Calculated properties

| Crystal | Space group | System | Theory | Result |
|---|---|---|---|---|
| hexagonal LiBaP | P6$_3$/mmc | (11$\bar{2}$0) slab, 9.0-Å-thick slab | HSEsol | ionization potential 3.2 eV |
| tetragonal CuGa$_2$Te$_4$ | P$\bar{4}$2m | Ga$_{\mathrm{Cu}}$[0], relative to the pure elements, supercell of 28 atoms | PET-MAD-S 1.6 (machine-learned potential) | E$_f$ -1.2 eV |
| cubic NbW$_2$Mo | F$\bar{4}$3m | (110) slab, 9.0-Å-thick slab | r2SCAN+SOC | surface energy σ 3.1 J m-2 |
| orthorhombic FePt$_3$Ni$_4$ | Immm | - | PBEsol | net magnetization 0.9 μ_B/atom |